DFT results

monoclinic LiFeF4 in P2_1/c by HSE06, on the structure from r²SCAN+U, of the electrons alone, at long wavelengths -> optical index n 1.544, double refraction 0.026